- zinc monoxide, molybdenum substituting for zinc, charge +2, spin 1, about C3v symmetry, nucleus: O with 4 Zn at 1.92 to 1.99 Å, 4.35 Å from the atom with the most spin, mean of 6 alike: r2SCAN on HSE06 geometries (remark: in a test radical the isotropic part was over 25% off the all-electron value) a_iso(¹⁷O) -1.38 MHz, ¹⁷O anisotropic hfi parameter (A∥ − a)/2 -0.27 MHz
- bare Pd(111) surface, C atom (bonded to 3 H and Si; one of 3 alike) of intact adsorbed SiMe3(NMe2), areal coverage of 0.95 per square nanometer: r2SCAN ΔSCF on r2SCAN+rVV10 geometries (remark: not checked against measurements) core-level C 1s binding-energy shift (relative to C bonded to 3 H and Si in gaseous SiMe3(NMe2), after adding the adsorbate-free surface's work function) -0.71 eV, initial-state C 1s CLS (ref.: C bonded to 3 H and Si in gas-phase DMATMS, work function Φ of the adsorbate-free surface added) 1.56 eV, screening part of the carbon 1s core-level shift measured from C with 3 H and one Si as bonded neighbours in SiMe3(NMe2) vapour (aligned to the vacuum level by adding the adsorbate-free work function) -2.27 eV
- amorphous In-Zn mixed oxide with a molar In-to-Zn ratio of 1:5, O atom (bonded to 2 In and 2 Zn; 3.32 Å from the defect) at an O vacancy holding one H (charge +1; as H on metal; the missing O was bonded to 4 Zn; nearest metals Zn at 1.9 Å, Zn at 2.0 Å, Zn at 2.2 Å, Zn at 2.3 Å and Zn at 2.7 Å): LAK on r2SCAN geometries (remark: such values missed their lab check; a learned potential made the glass) ¹⁷O NMR quadrupolar coupling parameter C_Q -2.27 MHz
- rock salt AlN with Zn on 16.7% of the cation sites and Ge on 16.7% of the cation sites, stress-free, one quasi-random Al32Zn8Ge8N48 cell: PBEsol (remark: the same calculation in r2SCAN+rVV10 missed its lab check) energy above the wurtzite phase 408.0 meV per formula unit
- (101) surface of α-cristobalite SiO2 bearing 2.4 trimethylsiloxy and 2.4 OH groups per square nanometer, Cl atom (bonded to Ta; Cl-Ta 2.26 Å) of intact adsorbed TaCl5, areal coverage of 0.61 per square nanometer: HSE06 ΔSCF on r2SCAN+rVV10 geometries (remark: not checked against measurements; one of several forms of this termination) Cl 2p3/2 binding energy shift with respect to the mean Cl bonded to Ta in the free TaCl5 molecule (5 atoms) -1.30 eV
- amorphous In-Zn mixed oxide with a molar In-to-Zn ratio of 5:1, O atom (bonded to 2 In and 2 Zn; 2.26 Å from the defect) at interstitial H (charge -1; as a hydroxyl; nearest metals Zn at 2.5 Å, Zn at 2.7 Å, In at 2.8 Å, In at 2.8 Å and In at 2.9 Å): r2SCAN (remark: such values missed their lab check; a learned potential made the glass; it may ionize in a larger cell; metals trap two of the electrons, and in HSE06 such forms are almost never as stable as charge +1) ¹⁷O NMR quadrupolar coupling parameter C_Q 4.13 MHz, asymmetry parameter of the nuclear quadrupole interaction 0.04
- Si-N hydrolysis in Si(OSiH3)3-NHSiH3 (SiON cluster model, aqueous, NH3-assisted), 3 additional explicit water molecules, 1 M etchant, associative mechanism: LC-ωPBE-D3(BJ)/SMD//B3LYP-D4 (remark: this method missed its lab check; the change with temperature is unreliable; ωB97M-V's Si-N barriers are far below those from measured etch rates) lg(k/s⁻¹) per bond from Eyring theory at 80 °C and c(etchant) = 1 mol/L 2.8
- reaction Ir(C2H4)2(Cp)* → Ir(C2H4)(Cp)* + C2H4* on Ir(211) precovered with 5.5 H per nm², A = 1.82 nm²: RPBE//rev-vdW-DF2 (remark: the clean surface was searched harder than the layer; the clean surface's value is doubtful) E_TS(covered) − E_TS(clean), both relative to the gas phase 2.16 eV